{"formula": "slab of Si(111) whose top-layer atoms are each capped with one H", "case": "etch step (*Si)GeCl3 + H2O(g) → *SiH + GeCl3(OH)(g) (H2O breaking the last Ge-Si back bond), cell area 1.15 nm²", "xc": "RPBE//r²SCAN+rVV10", "remark": "r2SCAN+rVV10 missed its lab check on barriers", "activation barrier (from the adsorbed state) [eV]": 2.26, "transition-state energy (relative to the separated reactants) [eV]": 2.28, "reverse barrier (from the adsorbed products) [eV]": 2.12}
{"formula": "HfO2", "sg": "Pca21", "case": "vacancy of Hf next to a vacancy of O, charge -3, spin 1/2, on the O site with 3 Hf at a mean 2.10 Å, about C1 symmetry", "xc": "PBEsol on HSE06 geometries", "remark": "the electron may be partly the host's own", "net spin on all the Hf atoms [electrons]": 0.62, "net spin on all the O atoms [electrons]": 0.38}
{"formula": "the gas-phase dissociative ionization e⁻ + CoCl2(C2H4) → CoCl(C2H4)⁺ + Cl + 2 e⁻", "xc": "B2GP-PLYP-D3(BJ)//ωB97X-D3(BJ)", "remark": "not checked against measurements", "thermochemical threshold energy at 0 K [eV]": 11.14}
{"formula": "a-InGaZnO4", "case": "Zn atom (bonded to 4 O at 1.85 to 2.11 Å), non-defective cell, melt-quench realization 4", "xc": "HSE06 on r²SCAN geometries", "remark": "such values missed their lab check; a learned potential made the glass", "quadrupole coupling C_Q of ⁶⁷Zn [MHz]": -32.9}
{"formula": "N_O in amorphous In-Ga-Zn-O (In:Ga:Zn = 1:2:1)", "case": "site mean", "xc": "HISS", "remark": "a learned potential made the glass; not checked against measurements, and a related check on crystals missed; a single hole may be bound too weakly", "effective correlation energy U [eV]": 0.39}
{"formula": "bare α-Al2O3(0001)", "case": "ordered monolayer of the sulfonic acid C4H10O3S (R-SO3H → RSO3* + H*, R = butyl, H* on a surface anion), 3.41 molecules per nm², 2 per cell", "xc": "optB88-vdW on rev-vdW-DF2 geometries", "remark": "this kind of calculation missed its lab check; such changes were mostly too negative", "change in work function on coating (the step in the vacuum level, with no band bending) [eV]": -0.03}
{"formula": "α-cristobalite SiO2(101) with 4.9 single silanols per nm²", "case": "band of the O-H stretch of weakly hydrogen-bonded OH bonded to Si (the higher in wavenumber of 2 such; one mode per cell) at the reacting site before the step Hf-O-H* + HfCl4 → Hf-O-HfCl3* + HCl (earlier: HfCl4 binds at O-H and loses Cl as HCl, then H2O replaces the grafted group's Cl with OH, releasing HCl (three times)), 1.6 nm² cell", "xc": "r²SCAN+rVV10", "remark": "such values missed their lab check in r2SCAN+rVV10; rough for a hydrogen-bonded group", "anharmonic wavenumber (Morse estimate) [cm-1]": 3554}
{"formula": "amorphous phase of In-Ga-Zn-O with 3:1:2 cation stoichiometry", "case": "O atom (bonded to 1 Ga and 3 Zn; 2.96 Å from the defect) at an O vacancy (charge +2; the missing O was bonded to 1 In, 1 Ga and 2 Zn; nearest metals Zn at 2.6 Å, Zn at 2.9 Å, Ga at 3.1 Å, In at 3.1 Å and In at 3.4 Å)", "xc": "r2SCAN", "remark": "such values missed their lab check; a learned potential made the glass; includes a lasting rearrangement of the glass", "quadrupole coupling C_Q of ¹⁷O [MHz]": 3.27, "field-gradient asymmetry η": 0.53}